[GGA-PBEsol] CdCo2O3 [P3m1], at 16 GPa: density of electronic states g(E) within roughly 0.2 eV on either side of the Fermi level = 0.762 states/eV per atom, largest atomic spin magnetic moment = 2.116 Bohr magnetons
[LDA+U] MgFeO3 [R-3], +2% uniaxial strain along [0001]: density of electronic states g(E) within roughly 0.2 eV on either side of the Fermi level = 0.326 states/eV per atom, degree of spin polarisation around EF = 100 %, largest atomic spin magnetic moment = 3.600 Bohr magnetons
[WC] WTeO6 [P4/mmm] (remark: doubtful): density of electronic states g(E) within roughly 0.2 eV on either side of the Fermi level = 0.093 states/eV per atom
[PBEsol+D3] CaZn2 [Imma]: density of electronic states g(E) within roughly 0.2 eV on either side of the Fermi level = 0.522 states/eV per atom
[GGA-PBE] cubic Laves phase SrAl2: density of electronic states g(E) within roughly 0.2 eV on either side of the Fermi level = 0.494 states/eV per atom
[r²SCAN] Hf4PtSi3 [Pm], +3% biaxial strain in the (001) plane: density of electronic states g(E) within roughly 0.2 eV on either side of the Fermi level = 0.556 states/eV per atom
[r²SCAN] RuCo2Si6 [Immm]: density of electronic states g(E) within roughly 0.2 eV on either side of the Fermi level = 0.415 states/eV per atom
[PW91] BaCoPtAs2 [I-4m2] (remark: not the ground state): density of electronic states g(E) within roughly 0.2 eV on either side of the Fermi level = 0.681 states/eV per atom, degree of spin polarisation around EF = 9.07 %, largest atomic spin magnetic moment = 1.106 Bohr magnetons
[GGA-PBEsol] Ru2CoNiAl4 [R-3m]: density of electronic states g(E) within roughly 0.2 eV on either side of the Fermi level = 0.218 states/eV per atom
[GGA-PBEsol] CsLuMn2O6 [P-6m2]: density of electronic states g(E) within roughly 0.2 eV on either side of the Fermi level = 0.208 states/eV per atom, degree of spin polarisation around EF = 29.16 %, largest atomic spin magnetic moment = 2.565 Bohr magnetons
[LDA] Zr2PtNiSi4 [Pm]: density of electronic states g(E) within roughly 0.2 eV on either side of the Fermi level = 0.353 states/eV per atom
[GGA-PBE] TiNbSi2 [R-3m]: density of electronic states g(E) within roughly 0.2 eV on either side of the Fermi level = 0.594 states/eV per atom, ⟨vF⟩ = 3.577 10⁵ m/s
[GGA-PBE] ScTe [P63mc]: density of electronic states g(E) within roughly 0.2 eV on either side of the Fermi level = 1.892 states/eV per atom, ⟨vF⟩ = 1.300 10⁵ m/s, E − E(NiAs-type) = 446.2 meV/atom
[LDA] CuSe [P4/nmm]: density of electronic states g(E) within roughly 0.2 eV on either side of the Fermi level = 0.615 states/eV per atom, ⟨vF⟩ = 4.965 10⁵ m/s
[PW91] rock-salt YSb [Fm-3m]: density of electronic states g(E) within roughly 0.2 eV on either side of the Fermi level = 0.143 states/eV per atom
[LDA] RuFe6 [C2/m]: density of electronic states g(E) within roughly 0.2 eV on either side of the Fermi level = 1.033 states/eV per atom, degree of spin polarisation around EF = 21.64 %, largest atomic spin magnetic moment = 2.284 Bohr magnetons
[GGA-PBE] hcp Cd: density of electronic states g(E) within roughly 0.2 eV on either side of the Fermi level = 0.274 states/eV per atom, ⟨vF⟩ = 12.10 10⁵ m/s, directionally averaged bare plasma frequency = 8.100 eV, Drude ħω_p (ab-plane component) = 7.795 eV, intraband plasma energy for polarisation parallel to the c axis = 8.678 eV, orientationally averaged ρλ figure of merit = 10.74 10⁻¹⁶ Ω m²
[AM05] Li2I3 [R-3c]: density of electronic states g(E) within roughly 0.2 eV on either side of the Fermi level = 0.980 states/eV per atom
[LAK] HfNb2N3 [P-3m1], at 7.5 GPa: density of electronic states g(E) within roughly 0.2 eV on either side of the Fermi level = 0.403 states/eV per atom
[LDA] ScB3P4 [Imm2], at 3 GPa: density of electronic states g(E) within roughly 0.2 eV on either side of the Fermi level = 0.508 states/eV per atom
[rev-vdW-DF2] Sn2GePb [P3m1]: density of electronic states g(E) within roughly 0.2 eV on either side of the Fermi level = 0.214 states/eV per atom, ⟨vF⟩ = 3.930 10⁵ m/s
[GGA-PBEsol] Si5C4Ge [R3m] (remark: doubtful): density of electronic states g(E) within roughly 0.2 eV on either side of the Fermi level = 0.130 states/eV per atom
[LDA] W4SiGe5 [Imm2] (remark: doubtful): density of electronic states g(E) within roughly 0.2 eV on either side of the Fermi level = 0.636 states/eV per atom
[GGA-PBEsol] NbMo2CrN4 [P2/m], +1.5% uniaxial strain along [100]: density of electronic states g(E) within roughly 0.2 eV on either side of the Fermi level = 0.522 states/eV per atom, degree of spin polarisation around EF = -6.35 %, strain energy = 2.903 meV/atom, axial stress under uniaxial loading (tensile positive) = 6.598 GPa
[PBE+SOC] Ta2AsP [Imm2], -1.5% biaxial strain in the (001) plane: density of electronic states g(E) within roughly 0.2 eV on either side of the Fermi level = 0.121 states/eV per atom
[GGA-PBE] fluorite-type CoSi2 [Fm-3m], -3% biaxial strain in the (001) plane: density of electronic states g(E) within roughly 0.2 eV on either side of the Fermi level = 0.351 states/eV per atom, ⟨vF⟩ = 7.140 10⁵ m/s, strain energy = 14.78 meV/atom, average in-plane stress (tensile positive) = -6.013 GPa
[r²SCAN] W3Ag [P2/m], +3% biaxial strain in the (010) plane, other dimensions held: density of electronic states g(E) within roughly 0.2 eV on either side of the Fermi level = 0.681 states/eV per atom
[PBE+SOC] Mg [Fm-3m]: density of electronic states g(E) within roughly 0.2 eV on either side of the Fermi level = 0.462 states/eV per atom, ⟨vF⟩ = 11.55 10⁵ m/s, Voigt–Reuss–Hill shear modulus = 16.86 GPa, aggregate Young's modulus Y (VRH) = 43.84 GPa, C11 = 49.17 GPa, C12 = 30.14 GPa; vs experiment: Mg (A3, P63/mmc): shear modulus = 17.3 GPa (298 K); Mg (hcp, P63/mmc): Young's modulus = 44 GPa
[GGA-PBE] KMnSe2 [R3m] (remark: not the ground state): density of electronic states g(E) within roughly 0.2 eV on either side of the Fermi level = 0.526 states/eV per atom, ⟨vF⟩ = 2.008 10⁵ m/s, degree of spin polarisation around EF = 100 %, largest atomic spin magnetic moment = 4.095 Bohr magnetons
[r²SCAN] Si3C2Ge [Imm2], -2% biaxial strain in the (001) plane: density of electronic states g(E) within roughly 0.2 eV on either side of the Fermi level = 0.114 states/eV per atom, average in-plane stress (tensile positive) = -6.087 GPa
[RPBE] bcc In: density of electronic states g(E) within roughly 0.2 eV on either side of the Fermi level = 0.497 states/eV per atom, ⟨vF⟩ = 13.78 10⁵ m/s
[LAK] NiCo2Sn2 [P3m1]: density of electronic states g(E) within roughly 0.2 eV on either side of the Fermi level = 0.821 states/eV per atom